r2SCAN run on In2GaAl2N5 (I-4m2) finished: transverse sound velocity v_t of the polycrystalline aggregate = 3.960 km s⁻¹, elastic-constant Debye temperature T_D = 566.0 K
HISS run on ScZnGaAl (Pmmm) finished: transverse sound velocity v_t of the polycrystalline aggregate = 3.809 km s⁻¹, elastic-constant Debye temperature T_D = 488.6 K
PBEsol run on NaCuHgHfSSe3 (P1) finished: transverse sound velocity v_t of the polycrystalline aggregate = 1.264 km s⁻¹, elastic-constant Debye temperature T_D = 144.3 K
HSE06 run on CsNaIn2Br4 (P2/m) finished: transverse sound velocity v_t of the polycrystalline aggregate = 1.196 km s⁻¹, elastic-constant Debye temperature T_D = 118.0 K
PET-MAD-S 1.6 (machine-learned potential) run on CsRbAu2Cl2F4 (Cm) finished: transverse sound velocity v_t of the polycrystalline aggregate = 1.075 km s⁻¹, elastic-constant Debye temperature T_D = 121.9 K
r2SCAN run on Gd3GaO (P-4m2) finished: transverse sound velocity v_t of the polycrystalline aggregate = 2.326 km s⁻¹, elastic-constant Debye temperature T_D = 277.2 K
PBEsol run on Mg2HgZnTe4 (Pmm2) finished: transverse sound velocity v_t of the polycrystalline aggregate = 1.633 km s⁻¹, elastic-constant Debye temperature T_D = 171.7 K
HISS run on zinc metasilicate (P-1) finished: transverse sound velocity v_t of the polycrystalline aggregate = 2.951 km s⁻¹, elastic-constant Debye temperature T_D = 424.9 K